Crystal, Symmetry, Case, Method, Remark, Result
zinc-blende silicon carbide, -, "point defect W_C, defect charge +4, off-center W resembling an interstitial next to a vacancy, scattering by free carriers excluded, 1e20 defects per cm³", HSE06 (partly with r²SCAN force constants) + T-matrix and Boltzmann transport, the same calculation in r2SCAN missed its lab check on dopants that give free carriers; the defect's scattering is probably a little low; may not be converged in the phonon mesh, phonon thermal conductivity kph at 300 K for a Casimir length of 20 nm 22.8 W/m-K; phonon thermal conductivity kph at 300 K for a Casimir length of 100 nm 38.0 W/m-K; phonon thermal conductivity kph at 300 K for a Casimir length of 1000 nm 49.8 W/m-K
rutile tin dioxide, -, "point defect Sb_Sn, q = +1, defect density 1×10²⁰ cm⁻³, without phonon-carrier scattering, orientational average", HSE06 (partly with r²SCAN force constants) + T-matrix and Boltzmann transport, the same calculation in r2SCAN missed its lab check on dopants that give free carriers; the defect's scattering is probably a little low, κ_lat at 300 K with the defect modeled as a pure force-constant perturbation 45.6 W/m-K
indium gallium zinc oxide, #160, "point defect Se_O, ordered structure, O site coordinated by 1 Ga and 3 Zn, neutral charge state, defect concentration 1×10²⁰ cm⁻³", HSE06 (partly with r²SCAN force constants) + T-matrix and Boltzmann transport, "the same calculation in r2SCAN missed its lab check; the real, disordered material conducts heat much less well", 300 K lattice thermal conductivity k⊥c 21.0 W/m-K; lattice thermal conductivity along the c axis at 300 K 16.4 W/m-K
zinc-blende gallium arsenide, -, "point defect Li_i, charge state +1, free-carrier scattering neglected, defect concentration 1 × 10²⁰ cm⁻³", HSE06 (partly with r²SCAN force constants) + T-matrix and Boltzmann transport, the same calculation in r2SCAN missed its lab check on dopants that give free carriers; the defect's scattering is probably a little low, phonon thermal conductivity kph at 300 K for a Casimir length of 20 nm 6.35 W/m-K; phonon thermal conductivity kph at 300 K for a Casimir length of 100 nm 14.0 W/m-K; phonon thermal conductivity kph at 300 K for a Casimir length of 1000 nm 27.1 W/m-K
beta-Ga2O3, C2/m, "vacancy on O's site, threefold (two octahedral Ga neighbors) O site, neutral, averaged over directions", r²SCAN + T-matrix and Boltzmann transport, this method missed its lab check; a lower structure may have been missed; this charge state may not be the stable one, κL at 300 K with 1 × 10¹⁷ defects/cm³ 18.7 W/m-K; phonon heat conductivity for 1 × 10¹⁸ defects per cubic centimetre at 300 K 18.6 W/m-K; lattice thermal conductivity at 300 K for a defect concentration of 1 × 10¹⁹ cm⁻³ 17.9 W/m-K; lattice thermal conductivity (LTC) with 1 × 10^20 defects/cm^3 at T = 300 K 14.9 W/m-K; phononic thermal conductivity at 300 K with 1 × 10²¹ defects per cubic centimetre 8.29 W/m-K
cubic diamond (carbon), -, "point defect F_C, net charge: +2, unpaired electrons: 1, free-carrier scattering omitted", PBEsol (partly with r²SCAN force constants) + T-matrix and Boltzmann transport, "the same calculation in r2SCAN missed its lab check on dopants that give free carriers; leaves out scattering by the defect's spin or reorientation; rough, as it's largely extrapolated to long waves; from a small supercell, whose images affect the defect strongly; rough, as a distortion around the defect is nearly unstable; rough, as it relaxed to another structure than r2SCAN's; that move may be an artifact of one k-point", phononic thermal conductivity at 300 K with 1 × 10²¹ defects per cubic centimetre 195 W/m-K
α-germanium, -, "point defect W_Ge, charge state 0, 2 unpaired spins", HSE06 (partly with r²SCAN force constants) + T-matrix and Boltzmann transport, "the same calculation in r2SCAN missed its lab check; leaves out scattering by the defect's spin or reorientation; from a small supercell, whose images affect the defect strongly", κL at 300 K with 1 × 10¹⁷ defects/cm³ 66.4 W/m-K; phonon heat conductivity for 1 × 10¹⁸ defects per cubic centimetre at 300 K 65.3 W/m-K; lattice thermal conductivity at 300 K for a defect concentration of 1 × 10¹⁹ cm⁻³ 58.2 W/m-K; lattice thermal conductivity (LTC) with 1 × 10^20 defects/cm^3 at T = 300 K 38.3 W/m-K; phononic thermal conductivity at 300 K with 1 × 10²¹ defects per cubic centimetre 15.5 W/m-K
BN, F-43m, "Mo on B's site, charge +1, 2 unpaired electrons, no free-carrier scattering, 1e20 defects/cm³", HSE06 (partly with r²SCAN force constants) + T-matrix and Boltzmann transport, "the same calculation in r2SCAN missed its lab check on dopants that give free carriers; leaves out scattering by the defect's spin or reorientation; from a small supercell, whose images affect the defect strongly", lattice thermal conductivity κL at 300 K in the mass-only approximation for defect scattering 358 W/m-K
wurtzite ZnO, P63mc, "B on Zn's site, charge +1, no free-carrier scattering, 1e20 defects/cm³, averaged over directions", HSE06 (partly with r²SCAN force constants) + T-matrix and Boltzmann transport, the same calculation in r2SCAN missed its lab check on dopants that give free carriers, lattice thermal conductivity κL at 300 K in the mass-only approximation for defect scattering 48.2 W/m-K
β-silicon nitride, -, "point defect B_N, N 2c site on the threefold axis, neutral charge state, B relaxed off-site, defect concentration 1 × 10²⁰ cm⁻³", HSE06 (partly with r²SCAN force constants) + T-matrix and Boltzmann transport, the same calculation in r2SCAN missed its lab check; this method makes the pure crystal's conductivity far too high, 300 K lattice thermal conductivity k⊥c 99.7 W/m-K; lattice thermal conductivity along the c axis at 300 K 201 W/m-K
wurtzite GaN, P63mc, "Li on Ga's site, charge -2, no free-carrier scattering, 1e20 defects/cm³, averaged over directions", PBEsol (partly with r²SCAN force constants) + T-matrix and Boltzmann transport, the same calculation in r2SCAN missed its lab check on dopants that give free carriers; the defect's scattering is probably a little low, phonon thermal conductivity kph at 300 K for a Casimir length of 20 nm 15.8 W/m-K; phonon thermal conductivity kph at 300 K for a Casimir length of 100 nm 35.0 W/m-K; phonon thermal conductivity kph at 300 K for a Casimir length of 1000 nm 70.0 W/m-K
MgO, Fm-3m, "Be on Mg's site, neutral, Be relaxed off the site", r²SCAN + T-matrix and Boltzmann transport, this method missed its lab check, κL at 300 K with 1 × 10¹⁷ defects/cm³ 53.8 W/m-K; phonon heat conductivity for 1 × 10¹⁸ defects per cubic centimetre at 300 K 53.6 W/m-K; lattice thermal conductivity at 300 K for a defect concentration of 1 × 10¹⁹ cm⁻³ 52.3 W/m-K; lattice thermal conductivity (LTC) with 1 × 10^20 defects/cm^3 at T = 300 K 43.7 W/m-K; phononic thermal conductivity at 300 K with 1 × 10²¹ defects per cubic centimetre 25.0 W/m-K
B3 aluminum phosphide, -, "point defect Cl_P, charge state +2, free-carrier scattering neglected, defect concentration 1 × 10²⁰ cm⁻³", PBEsol (partly with r²SCAN force constants) + T-matrix and Boltzmann transport, the same calculation in r2SCAN missed its lab check on dopants that give free carriers; the defect's scattering is probably a little low, κ_lat at 300 K with the defect modeled as a pure force-constant perturbation 43.5 W/m-K
cubic indium(III) oxide, -, "point defect Ga_In, In(S6) site, q = +2, without phonon-carrier scattering", HSE06 (partly with r²SCAN force constants) + T-matrix and Boltzmann transport, "the same calculation in r2SCAN missed its lab check on dopants that give free carriers; the defect's scattering is probably a little low; rough, as it's largely extrapolated to long waves; rough, as an atom is too loosely held to be harmonic", phononic thermal conductivity at 300 K with 1 × 10²¹ defects per cubic centimetre 4.76 W/m-K
zinc-blende GaP, F-43m, "Zr on Ga's site, charge +1, no free-carrier scattering", HSE06 (partly with r²SCAN force constants) + T-matrix and Boltzmann transport, "the same calculation in r2SCAN missed its lab check on dopants that give free carriers; the defect's scattering is probably a little low; from a small supercell, whose images affect the defect strongly", κL at 300 K with 1 × 10¹⁷ defects/cm³ 113 W/m-K; phonon heat conductivity for 1 × 10¹⁸ defects per cubic centimetre at 300 K 108 W/m-K; lattice thermal conductivity at 300 K for a defect concentration of 1 × 10¹⁹ cm⁻³ 79.9 W/m-K; lattice thermal conductivity (LTC) with 1 × 10^20 defects/cm^3 at T = 300 K 40.4 W/m-K; phononic thermal conductivity at 300 K with 1 × 10²¹ defects per cubic centimetre 16.4 W/m-K
diamond cubic Si, Fd-3m, "B on Si's site, charge -1, no free-carrier scattering, 1e20 defects/cm³", r²SCAN + T-matrix and Boltzmann transport, this method missed its lab check on dopants that give free carriers, phonon thermal conductivity kph at 300 K for a Casimir length of 20 nm 15.2 W/m-K; phonon thermal conductivity kph at 300 K for a Casimir length of 100 nm 34.0 W/m-K; phonon thermal conductivity kph at 300 K for a Casimir length of 1000 nm 66.6 W/m-K
zinc-blende indium arsenide, -, "point defect Mg_In, charge state -1, free-carrier scattering neglected, defect concentration 1 × 10²⁰ cm⁻³", PBEsol (partly with r²SCAN force constants) + T-matrix and Boltzmann transport, the same calculation in r2SCAN missed its lab check on dopants that give free carriers; the change in the bonds probably reaches beyond the atoms calculated; the host's gap nearly or wholly closes in this functional, lattice thermal conductivity κL at 300 K in the mass-only approximation for defect scattering 16.7 W/m-K
corundum (aluminum oxide), -, "point defect Cu_Al, neutral charge state, spin moment 2 μB, orientationally averaged", HSE06 (partly with r²SCAN force constants) + T-matrix and Boltzmann transport, the same calculation in r2SCAN missed its lab check; leaves out scattering by the defect's spin or reorientation, κL at 300 K with 1 × 10¹⁷ defects/cm³ 37.3 W/m-K; phonon heat conductivity for 1 × 10¹⁸ defects per cubic centimetre at 300 K 37.3 W/m-K; lattice thermal conductivity at 300 K for a defect concentration of 1 × 10¹⁹ cm⁻³ 36.8 W/m-K; lattice thermal conductivity (LTC) with 1 × 10^20 defects/cm^3 at T = 300 K 33.3 W/m-K; phononic thermal conductivity at 300 K with 1 × 10²¹ defects per cubic centimetre 22.1 W/m-K
zinc-blende Ge0.5Si0.5, -, "point defect Pb_Si, ordered structure, neutral charge state, defect concentration 1×10²⁰ cm⁻³", PBEsol (partly with r²SCAN force constants) + T-matrix and Boltzmann transport, "the same calculation in r2SCAN missed its lab check; the real, disordered material conducts heat much less well", lattice thermal conductivity κL at 300 K in the mass-only approximation for defect scattering 38.5 W/m-K; κ_lat at 300 K with the defect modeled as a pure force-constant perturbation 75.3 W/m-K
wurtzite BeO, P63mc, "Sb on Be's site, charge +1, no free-carrier scattering, averaged over directions", HSE06 (partly with r²SCAN force constants) + T-matrix and Boltzmann transport, the same calculation in r2SCAN missed its lab check on dopants that give free carriers; the defect's scattering is probably a little low, κL at 300 K with 1 × 10¹⁷ defects/cm³ 381 W/m-K; phonon heat conductivity for 1 × 10¹⁸ defects per cubic centimetre at 300 K 370 W/m-K; lattice thermal conductivity at 300 K for a defect concentration of 1 × 10¹⁹ cm⁻³ 297 W/m-K; lattice thermal conductivity (LTC) with 1 × 10^20 defects/cm^3 at T = 300 K 115 W/m-K; phononic thermal conductivity at 300 K with 1 × 10²¹ defects per cubic centimetre 20.6 W/m-K
AlSb, F-43m, "Zn on Al's site, charge -1, no free-carrier scattering", PBEsol (partly with r²SCAN force constants) + T-matrix and Boltzmann transport, the same calculation in r2SCAN missed its lab check on dopants that give free carriers; the defect's scattering is probably a little low, κL at 300 K with 1 × 10¹⁷ defects/cm³ 40.8 W/m-K; phonon heat conductivity for 1 × 10¹⁸ defects per cubic centimetre at 300 K 40.6 W/m-K; lattice thermal conductivity at 300 K for a defect concentration of 1 × 10¹⁹ cm⁻³ 39.1 W/m-K; lattice thermal conductivity (LTC) with 1 × 10^20 defects/cm^3 at T = 300 K 30.8 W/m-K; phononic thermal conductivity at 300 K with 1 × 10²¹ defects per cubic centimetre 16.3 W/m-K
m-zirconium dioxide, -, "point defect Sb_Zr, 1E20 defects/cm3, charge +1 each, free-carrier scattering off, lattice constants a < b < c", r²SCAN + T-matrix and Boltzmann transport, this method missed its lab check on dopants that give free carriers; the defect's scattering is probably a little low; the host's anharmonic force constants fit less well than usual, lattice thermal conductivity along the a axis at 300 K 8.65 W/m-K; phonon thermal conductivity in the b direction at 300 K 10.1 W/m-K; κ_lat normal to the ab plane at 300 K 7.84 W/m-K
wurtzite aluminum nitride, #186, "point defect Li_Al, q = -2, defect density 1×10²⁰ cm⁻³, without phonon-carrier scattering, orientational average", r²SCAN + T-matrix and Boltzmann transport, this method missed its lab check on dopants that give free carriers, lattice thermal conductivity κL at 300 K in the mass-only approximation for defect scattering 285 W/m-K
cubic boron arsenide, -, "point defect Li_i, charge state +1, free-carrier scattering neglected", r²SCAN + T-matrix and Boltzmann transport, this method missed its lab check on dopants that give free carriers, κL at 300 K with 1 × 10¹⁷ defects/cm³ 1440 W/m-K; phonon heat conductivity for 1 × 10¹⁸ defects per cubic centimetre at 300 K 1360 W/m-K; lattice thermal conductivity at 300 K for a defect concentration of 1 × 10¹⁹ cm⁻³ 907 W/m-K; lattice thermal conductivity (LTC) with 1 × 10^20 defects/cm^3 at T = 300 K 326 W/m-K; phononic thermal conductivity at 300 K with 1 × 10²¹ defects per cubic centimetre 119 W/m-K